DFT results

Compound & Symmetry & Case & Theory & Remark & Result \\
\hline
an isolated pair of neutral C and Fe atoms & - & lowest electronic state found, head-on collision, by centre-of-mass energy & scalar-relativistic Hartree-Fock & not checked against measurements & minimum internuclear distance at a collision energy of 3000 eV 0.2077 Å \\
dissociation of an isolated CHFClI molecule into CHFCl and I⁻ upon capture of a free electron & - & - & B2GP-PLYP-D3(BJ)//ωB97X-D3(BJ) & not checked against measurements & thermodynamic threshold (T = 0 K) -0.91 eV \\
gaseous Ta(NtBu)(NEtMe)3 & - & name: (tert-butylimido)tris(ethylmethylamido)tantalum (TBTEMT) & PBE0-D3(BJ)//ωB97X-D3(BJ) & not checked against measurements & VIE 7.03 eV; adiabatic ionisation energy 6.70 eV \\
Ta & Im-3m & in compression along [110], other stresses relaxed & r2SCAN & - & lateral strain in the [001] direction at 11.2% axial compression 7.8 %; lateral strain in the [001] direction at 12% axial compression 9.0 %; lateral strain in the [001] direction at 12.5% axial compression 9.9 %; lateral strain in the [001] direction at 13% axial compression 10.7 %; lateral strain in the [001] direction at 14% axial compression 12.6 % \\
reaction ZrI4* + SiCl3* → ZrI3* + SiCl3I* on Si-terminated ZrSi2(021) (axes c < a < b) & - & - & rev-vdW-DF2 & this method puts whole depositions too far uphill & reaction energy E_rxn, non-interacting separate adsorbates 0.85 eV \\
wurtzite aluminium nitride & No. 186 & sodium interstitial, N_defect = 1e20 cm^-3, charge state +1, free-carrier scattering omitted & PBEsol (partly with r2SCAN force constants) + T-matrix and Boltzmann transport & the same calculation in r2SCAN missed its lab check on dopants that give free carriers; the defect's scattering is probably a little low & lattice thermal conductivity perpendicular to the c axis at room temperature 198 W/(m K); κph(300 K) along c 176 W/(m K) \\
amorphous Al2O3/amorphous InGaZn4O7 heterostructure & - & Al atom (bonded to 4 O at 1.73 to 1.81 Å; 3.1 Å from the defect's centre; 0.9 Å into the amorphous InGaZn4O7 from the interface) at an O vacancy with added 2 H (charge +4; 1.6 Å into the amorphous Al2O3 from the interface) in a stack & r2SCAN ΔSCF on HSE06 geometries & atoms' shifts narrowly missed their lab check; one small model of the interface; includes a wider rearrangement of the stack; atoms move off their sites; the passivant doesn't stay bonded at the defect; the frozen core made Al's shifts 12% off in test molecules & Al 2p binding energy shift with respect to the same atom without the defect 0.97 eV \\
charge-compensated Y-doped tetragonal ZrO2 (P42/nmc) with Y on 6.25% of cation sites and vacancies on 1.56% of O sites & - & epitaxially strained to the (001) plane of the polar phase at -3% biaxial strain, in its own lowest-energy orientation, single Zr30Y2O63 SQS & PBEsol & not checked against measurements & computed energy band gap (counting any defect levels) 3.9 eV \\
CH3NC(C)O(ads) → CH3NCO(ads) + C(ads) on Ru(10-11) & - & - & optB88-vdW//rev-vdW-DF2 & not checked against measurements & reaction energy E_rxn, non-interacting separate adsorbates -0.62 eV \\
single Rh adatom on a pseudomorphic Ir monolayer on Rh(111) & - & - & PBEsol & the same calculation in r2SCAN+rVV10 missed its lab check on metal adatoms; the added element's arrangement is assumed & adsorption energy referenced to the isolated gas-phase atom (negative if bound) -5.309 eV \\
H atom transfer from adsorbed HCHO to the Si-terminated CoSi2(111) surface, leaving HCO* & - & - & RPBE//rev-vdW-DF2 & not checked against measurements & reaction energy E_rxn, non-interacting separate adsorbates -0.12 eV \\
splitting of a free ReO2Cl2 molecule into neutral ReO2Cl and Cl fragments & - & - & ωB97M-V//ωB97X-D3(BJ) & not checked against measurements & bond strength (BDE, 0 K) 3.14 eV \\